First-principles data

Crystal & System & Theory & Remark & QTAIM charge of the attacked Si center [e] & net Bader charge on the departing O [e] & Bader charge on the Cl atom of the molecule [e] & net Bader charge on the transferring H [e] \\
\hline
amorphous Si$_{40}$O$_{40}$N$_{18}$C$_{10}$H$_{14}$ cell representing SiOCN with 11 at.% H & reaction Si-O + HCl → Si-Cl + H-O of one molecule with one Si-O bond, at one 1.66 Å bond picked as typical, with the attacked Si bonded to 2 O, 1 N and 1 C, and the leaving O to 2 Si at an angle of 120° to the bond, at the transition state & r²SCAN+rVV10 & the glass is a bond-switching model; the highest of 2 saddles & 2.98 & -1.45 & -0.76 & 0.64 \\